PBEsol on HSE06 geometries gives a complex of a native N interstitial and a Ga dopant on an Al site (N_i–Ga_Al) in AlN (charge +2, spin 1/2, about C1 symmetry, nucleus: N with 1 N at 1.18 Å and 2 Al at 1.95 to 2.00 Å, part of the defect, 1.18 Å from the atom with the most spin) an isotropic ¹⁴N hfcc of -1.29 MHz, an axial part b of the ¹⁴N hyperfine interaction (A∥ = a_iso + 2b) of 15.1 MHz, a ¹⁴N NQCC of 3.80 MHz and a spin-up minus spin-down electron count in the atom's Voronoi cell of 0.258 electrons.
PBEsol on HSE06 geometries predicts that a complex of Li at an interstitial site and a Ca dopant on a Ga site (Li_i–Ca_Ga) in GaN (charge +1, spin 1/2, about Cs symmetry, nucleus: N with 4 Ga at 1.92 to 1.95 Å, 2.81 Å from the atom with the most spin, mean of 2 alike) has an isotropic ¹⁴N hfcc of 2.42 MHz, an axial part b of the ¹⁴N hyperfine interaction (A∥ = a_iso + 2b) of 3.65 MHz, a ¹⁴N NQCC of 0.32 MHz and a spin-up minus spin-down electron count in the atom's Voronoi cell of 0.068 electrons.